Simulation summary

[DFT (r2SCAN)] amorphous In-Ga-Zn oxide (In:Ga:Zn = 10:1:1), O atom (bonded to 4 In; 3.70 Å from the defect) at interstitial H (charge +1; as a hydroxyl; nearest metals In at 2.8 Å, In at 2.9 Å, In at 2.9 Å, In at 3.0 Å and In at 3.0 Å) (remark: not checked against measurements; a learned potential made the glass; includes a lasting rearrangement of the glass; without the cell's charged background, about 0.2 eV higher per unit of positive charge; with the core hole its sign may differ): O 1s binding energy shift without final-state effects, relative to the O average in the defect-free film = -0.21 eV, initial-state O 1s core-level binding energy shift relative to the same atom in the defect-free structure = 0.07 eV
[DFT (r2SCAN)] Ga-Zn-O in the amorphous phase (Ga:Zn at. ratio 5:1), O atom (bonded to 2 Ga; 1.32 Å from the defect) at an O vacancy with two H 2.7 and 4.2 Å away (charge +2; as one H on metal and a hydroxyl; the missing O was bonded to 3 Ga; the metals nearest to the vacant site are Ga at 2.0 Å, Ga at 2.1 Å, Ga at 2.4 Å, Ga at 2.8 Å and Ga at 3.4 Å) (remark: not checked against measurements; a learned potential made the glass; without the cell's charged background, about 0.2 eV higher per unit of positive charge; with the core hole its sign may differ): O 1s binding energy shift without final-state effects, relative to the O average in the defect-free film = 0.10 eV, initial-state O 1s core-level binding energy shift relative to the same atom in the defect-free structure = 0.69 eV
[DFT (r2SCAN)] In-Zn-O in the amorphous phase (In:Zn at. ratio 1:2), O atom (bonded to 1 In and 3 Zn; 3.24 Å from the defect) at interstitial H (charge -1; as H on metal; nearest metals Zn at 1.8 Å, In at 1.9 Å, In at 2.3 Å, Zn at 2.8 Å and Zn at 3.2 Å) (remark: not checked against measurements; a learned potential made the glass; usually not the lowest form at this charge; includes a lasting rearrangement of the glass; without the cell's charged background, about 0.2 eV higher per unit of positive charge; with the core hole its sign may differ): O 1s binding energy shift without final-state effects, relative to the O average in the defect-free film = 0.11 eV, initial-state O 1s core-level binding energy shift relative to the same atom in the defect-free structure = -0.09 eV
[DFT (r2SCAN)] amorphous In-Ga-Zn oxide (In:Ga:Zn = 3:2:1), O atom (bonded to 3 In; 3.05 Å from the defect) at interstitial H (charge -1; as a hydroxyl; nearest metals Ga at 2.6 Å, In at 2.7 Å, In at 2.8 Å, In at 3.0 Å and In at 3.4 Å) (remark: not checked against measurements; a learned potential made the glass; it may ionize in a larger cell; metals trap two of the electrons, and in HSE06 such forms are almost never as stable as charge +1; without the cell's charged background, about 0.2 eV higher per unit of positive charge; with the core hole its sign may differ): O 1s binding energy shift without final-state effects, relative to the O average in the defect-free film = -0.05 eV, initial-state O 1s core-level binding energy shift relative to the same atom in the defect-free structure = -0.02 eV
[DFT (r2SCAN)] amorphous In-Zn oxide (In:Zn = 5:1), O atom (bonded to 3 In and 1 Zn; 3.26 Å from the defect) at an O vacancy holding one H (charge +1; as H on metal; the missing O was bonded to 4 In; nearest metals In at 2.1 Å, In at 2.2 Å, In at 2.2 Å, In at 2.4 Å and In at 3.8 Å) (remark: not checked against measurements; a learned potential made the glass; includes a lasting rearrangement of the glass; without the cell's charged background, about 0.2 eV higher per unit of positive charge; with the core hole its sign may differ): O 1s binding energy shift without final-state effects, relative to the O average in the defect-free film = -0.02 eV, initial-state O 1s core-level binding energy shift relative to the same atom in the defect-free structure = 0.07 eV
[DFT (r2SCAN)] amorphous 2:1:3 indium-gallium-zinc oxide, O atom (neighbours Zn at 1.98 Å (which has 3 O), In at 2.09 Å (5 O), In at 2.18 Å (6 O), In at 2.18 Å (4 O); 2.59 Å from the defect) at an O vacancy holding one H (charge +1; as H on metal; the missing O was bonded to 2 In and 2 Zn; nearest metals Zn at 1.8 Å, In at 2.0 Å, In at 2.5 Å, Zn at 2.7 Å and In at 3.5 Å) (remark: not checked against measurements; a learned potential made the glass; without the cell's charged background, about 0.2 eV higher per unit of positive charge; with the core hole its sign may differ): O 1s binding energy shift without final-state effects, relative to the O average in the defect-free film = 0.02 eV, initial-state O 1s core-level binding energy shift relative to the same atom in the defect-free structure = 0.39 eV
[DFT (r2SCAN)] amorphous 1:4:1 indium-gallium-zinc oxide, O atom (bonded to 1 In, 1 Ga and 1 Zn; 2.76 Å from the defect) at interstitial H (charge +1; as a hydroxyl; nearest metals Ga at 2.4 Å, Ga at 2.4 Å, Ga at 2.8 Å, Zn at 3.0 Å and Ga at 3.1 Å) (remark: not checked against measurements; a learned potential made the glass; without the cell's charged background, about 0.2 eV higher per unit of positive charge; with the core hole its sign may differ): O 1s binding energy shift without final-state effects, relative to the O average in the defect-free film = -0.25 eV, initial-state O 1s core-level binding energy shift relative to the same atom in the defect-free structure = 0.07 eV
[DFT (r2SCAN)] amorphous 1:2:1 indium-gallium-zinc oxide, O atom (bonded to 3 In and 1 Zn; 3.99 Å from the defect) at interstitial H (charge +1; as a hydroxyl; nearest metals Ga at 2.3 Å, Ga at 2.6 Å, In at 2.7 Å, Ga at 2.8 Å and In at 3.0 Å) (remark: not checked against measurements; a learned potential made the glass; without the cell's charged background, about 0.2 eV higher per unit of positive charge; with the core hole its sign may differ): O 1s binding energy shift without final-state effects, relative to the O average in the defect-free film = -0.22 eV, initial-state O 1s core-level binding energy shift relative to the same atom in the defect-free structure = 0.20 eV
[DFT (r2SCAN)] In-Zn-O in the amorphous phase (In:Zn at. ratio 1:3), O atom (bonded to 3 In and 1 Zn; 3.00 Å from the defect) at an O vacancy (charge +2; the missing O was bonded to 2 In and 2 Zn; nearest metals Zn at 2.1 Å, Zn at 2.5 Å, In at 2.5 Å, Zn at 2.9 Å and In at 2.9 Å) (remark: not checked against measurements; a learned potential made the glass; includes a lasting rearrangement of the glass; without the cell's charged background, about 0.2 eV higher per unit of positive charge; with the core hole its sign may differ): O 1s binding energy shift without final-state effects, relative to the O average in the defect-free film = 0.20 eV, initial-state O 1s core-level binding energy shift relative to the same atom in the defect-free structure = -0.09 eV
[DFT (r2SCAN)] amorphous 2:1:1 indium-gallium-zinc oxide, O atom (bonded to 2 In and 2 Zn; 3.20 Å from the defect) at an O vacancy with one H 2.6 Å away (charge -1; as H on metal; the missing O was bonded to 2 In and 2 Zn; the metals nearest to the vacant site are Zn at 1.6 Å, In at 1.9 Å, In at 2.1 Å, Zn at 2.5 Å and Zn at 3.5 Å) (remark: not checked against measurements; a learned potential made the glass; metals trap two of the electrons, and in HSE06 such forms are almost never as stable as charge +1; without the cell's charged background, about 0.2 eV higher per unit of positive charge; with the core hole its sign may differ): O 1s binding energy shift without final-state effects, relative to the O average in the defect-free film = 0.29 eV, initial-state O 1s core-level binding energy shift relative to the same atom in the defect-free structure = 0.07 eV
[DFT (r2SCAN)] In-Ga-O in the amorphous phase (In:Ga at. ratio 1:1), O atom (bonded to 2 In and 1 Ga; 3.18 Å from the defect) at an O vacancy holding two H (charge 0; as two H on metals; the missing O was bonded to 2 In and 1 Ga; nearest metals Ga at 1.7 Å, In at 2.2 Å, In at 2.2 Å, In at 3.6 Å and Ga at 3.7 Å) (remark: not checked against measurements; a learned potential made the glass; with the core hole its sign may differ): O 1s binding energy shift without final-state effects, relative to the O average in the defect-free film = -0.42 eV, initial-state O 1s core-level binding energy shift relative to the same atom in the defect-free structure = -0.14 eV
[DFT (r2SCAN)] amorphous In-Ga oxide (In:Ga = 1:2), O atom (bonded to 2 In and 1 Ga; 2.72 Å from the defect) at an O vacancy holding one H (charge +1; as H on metal; the missing O was bonded to 1 In and 2 Ga; nearest metals Ga at 1.8 Å, Ga at 1.9 Å, In at 2.1 Å, Ga at 3.0 Å and Ga at 3.3 Å) (remark: not checked against measurements; a learned potential made the glass; without the cell's charged background, about 0.2 eV higher per unit of positive charge; with the core hole its sign may differ): O 1s binding energy shift without final-state effects, relative to the O average in the defect-free film = 0.40 eV, initial-state O 1s core-level binding energy shift relative to the same atom in the defect-free structure = 0.13 eV
[DFT (r2SCAN)] amorphous 2:3:1 indium-gallium-zinc oxide, O atom (bonded to 2 In and 2 Ga; 2.94 Å from the defect) at an O vacancy (charge +2; the missing O was bonded to 2 In and 2 Ga; nearest metals Ga at 2.2 Å, In at 2.4 Å, In at 2.5 Å, Ga at 3.0 Å and Ga at 3.3 Å) (remark: not checked against measurements; a learned potential made the glass; without the cell's charged background, about 0.2 eV higher per unit of positive charge; with the core hole its sign may differ): O 1s binding energy shift without final-state effects, relative to the O average in the defect-free film = 1.10 eV, initial-state O 1s core-level binding energy shift relative to the same atom in the defect-free structure = 0.28 eV
[DFT (r2SCAN)] amorphous Ga2O3, O atom (bonded to 4 Ga; to 3 Ga without the defect; 3.95 Å from the defect) at an O vacancy holding one H (charge +1; as H on metal; the missing O was bonded to 3 Ga; nearest metals Ga at 1.8 Å, Ga at 2.2 Å, Ga at 2.3 Å, Ga at 3.1 Å and Ga at 3.6 Å) (remark: not checked against measurements; a learned potential made the glass; without the cell's charged background, about 0.2 eV higher per unit of positive charge; with the core hole its sign may differ): O 1s binding energy shift without final-state effects, relative to the O average in the defect-free film = 0.45 eV, initial-state O 1s core-level binding energy shift relative to the same atom in the defect-free structure = 0.15 eV
[DFT (r2SCAN)] In-Ga-O in the amorphous phase (In:Ga at. ratio 1:5), O atom (bonded to 3 Ga; 3.76 Å from the defect) at interstitial H (charge -1; as a hydroxyl; nearest metals Ga at 2.6 Å, In at 2.7 Å, Ga at 2.8 Å, Ga at 2.9 Å and Ga at 3.2 Å) (remark: not checked against measurements; a learned potential made the glass; metals trap two of the electrons, and in HSE06 such forms are almost never as stable as charge +1; includes a lasting rearrangement of the glass; without the cell's charged background, about 0.2 eV higher per unit of positive charge; with the core hole its sign may differ): O 1s binding energy shift without final-state effects, relative to the O average in the defect-free film = 0.16 eV, initial-state O 1s core-level binding energy shift relative to the same atom in the defect-free structure = 0.15 eV
[DFT (r2SCAN)] amorphous 1:3:6 indium-gallium-zinc oxide, O atom (bonded to 1 In, 1 Ga and 2 Zn; 3.32 Å from the defect) at an O vacancy (charge 0; the missing O was bonded to 1 Ga and 3 Zn; nearest metals Zn at 1.4 Å, Ga at 1.6 Å, Zn at 2.4 Å, Zn at 2.6 Å and Zn at 3.3 Å) (remark: not checked against measurements; a learned potential made the glass; includes a lasting rearrangement of the glass; with the core hole its sign may differ): O 1s binding energy shift without final-state effects, relative to the O average in the defect-free film = 0.43 eV, initial-state O 1s core-level binding energy shift relative to the same atom in the defect-free structure = -0.14 eV